DFT results

Calculations on LaGe2 (R-3m) with HSE06 hybrid DFT yield a theoretical energy gap of 0.00 eV. When LaGe2 (ThSi2 type (tI12), I41/amd) is measured, the band gap is 0 eV (a metal, no gap).
With DFT (PBEsol), we obtain for SnGe3C8 (P3m1) a mean atomic volume of 10.5 Å³ per atom.
With TASK, we obtain for Pb3Ge2Sn (Imm2) a density of states within about 0.2 eV of the Fermi energy of 0.181 states/eV per atom.
Calculations on tetragonal YSi2 (+1% isotropic strain within the (001) plane) with DFT (PBEsol) yield a density of states within about 0.2 eV of the Fermi energy of 0.436 states/eV per atom, an E(ε) − E(0) of 0.784 meV/atom and an average in-plane stress (tensile positive) of 0.874 GPa.
With DFT (PBEsol), we obtain for Sn3Mg3Se5Te (P3m1) an electron effective mass of 0.66 m_e.
Calculations on Al (P6/mmm) with DFT (PBEsol) yield a density of states within about 0.2 eV of the Fermi energy of 0.435 states/eV per atom and an average electron speed at the Fermi level of 13.85 10⁵ m/s.
With SCAN+rVV10, we obtain for TaRuIrCu (Pmmm) a density of states within about 0.2 eV of the Fermi energy of 0.848 states/eV per atom and an average electron speed at the Fermi level of 2.932 10⁵ m/s.
With AM05, we obtain for CaCuAl (P-62m) a density of states within about 0.2 eV of the Fermi energy of 0.528 states/eV per atom.
Calculations on FeIr4 (R-3m) with DFT (PBEsol) yield a mean atomic volume of 13.6 Å³ per atom.
Calculations on Mg2Cd2SeTe3 (Fmm2) with r2SCAN meta-GGA yield a theoretical energy gap of 1.91 eV.
With HSE06 hybrid DFT, we obtain for NiCu2Al (F-43m) a ΔE_f of -0.27 eV atom⁻¹.
With DFT (PBEsol), we obtain for Y4In3GaSe2 (Pm) (uniaxial ε_[010] = +2.4%, ε_⊥ = 0) a density of states within about 0.2 eV of the Fermi energy of 0.246 states/eV per atom, an E(ε) − E(0) of 5.885 meV/atom and an axial stress under uniaxial loading (tensile positive) of 3.181 GPa.
With N12-SX, we obtain for ZnMgPtSb (F-43m) a theoretical energy gap of 0.00 eV.
Calculations on Ba2ZnIn3 (Cm) with HISS+SOC yield a theoretical energy gap of 0.00 eV.
With HSE06 hybrid DFT, we obtain for Ti3C2Si MAX phase a ΔE_f of -0.99 eV atom⁻¹.
Calculations on BN (Fmm2) (-2% isotropic strain within the (010) plane) with rev-vdW-DF2 (remark: doubtful: two programs disagree under rev-vdW-DF2) yield an E(ε) − E(0) of 25.71 meV/atom.
Calculations on LiScNiPb (F-43m) with r2SCAN meta-GGA yield a theoretical lowest direct bandgap of 0.970 eV.
With DFT (PBEsol), we obtain for Sn4SeTe3 (Pmmm) a lowest q = 0 optical phonon frequency ν_opt (minus sign if imaginary) of -55.58 cm^-1.
Calculations on CsKS (R-3m) with PET-OMAD-S (machine-learned potential) yield a second-order elastic constant C44 of 9.57 GPa, a Poisson's ratio (Hill) of 0.313, a speed of sound (longitudinal, polycrystalline) of 3.005 km s⁻¹, an aggregate shear-wave velocity V_S of 1.569 km s⁻¹ and an elastic Debye temperature θ_D of 155.6 K.
Calculations on Cd5ZnSeS3Te2 (Cm) (-2% isotropic strain within the (010) plane) with PET-OMAD-S (machine-learned potential) yield a mean atomic volume of 26.8 Å³ per atom.
With r²SCAN+D3(BJ), we obtain for AlIn3S8 (Cm) a D_calc of 3.995 g/cm^3, a mean NN distance of 2.324 angstrom, a cell parameter a of 21.26 angstrom, a b-axis length of 3.671 angstrom, a cell length c of 6.798 angstrom and an interaxial angle β in the conventional cell of 100.3 °.
Calculations on Ba4SeTe3 (Pmmm) (-2.4% biaxial strain in the (001) plane) with r²SCAN+D4 (remark: without LO-TO splitting) yield a highest Γ-point phonon frequency of 130 cm^-1.
Calculations on TiVMo2O6 (R3) with GAM (remark: doubtful: it includes the strain energy of another functional's geometry) yield a ΔE_f of -1.52 eV atom⁻¹.
With MS0, we obtain for ZnFe7N2 (I4/mmm) a net magnetic moment μ of 1.78 μB per atom.
Calculations on CaNi2Sn2O7 (I4/mmm) with r2SCAN meta-GGA (remark: not the ground state) yield a ΔE_f of -1.74 eV atom⁻¹.
With PET-OMAD-S (machine-learned potential), we obtain for TiMo2Ru3 (P4/mmm) a lowest q = 0 optical phonon frequency ν_opt (minus sign if imaginary) of 93.68 cm^-1.
With r2SCAN meta-GGA, we obtain for YPd (Cmcm) (ε_[010] = -1.2%, uniaxial) a density of states within about 0.2 eV of the Fermi energy of 0.641 states/eV per atom, an average electron speed at the Fermi level of 4.994 10⁵ m/s, an E(ε) − E(0) of 0.807 meV/atom and an axial stress under uniaxial loading (tensile positive) of -1.084 GPa.
With DFT (PBEsol), we obtain for BaSrF4 (P4/mmm) (remark: doubtful) a total (electronic + ionic) dielectric constant of 7.9.
With r2SCAN meta-GGA, we obtain for Cd3PbSe4 (Pm-3m) a theoretical energy gap of 0.00 eV.
Calculations on Zr2CoNi (P21/m) with HISS yield a mean atomic volume of 16.0 Å³ per atom.
With vdW-DF2, we obtain for Ca3ZnN2O (P4/mmm) an orientationally averaged effective hole mass (harmonic average) of 0.707 m_e.
Calculations on ScCo3Al2 (P4/mmm) with DFT (PBEsol) yield a second-order elastic constant C33 of 282.9 GPa, a second-order elastic constant C44 of 103.8 GPa, a Poisson's ratio (Hill) of 0.264, a speed of sound (longitudinal, polycrystalline) of 6.869 km s⁻¹, an aggregate shear-wave velocity V_S of 3.891 km s⁻¹ and an elastic Debye temperature θ_D of 557.7 K.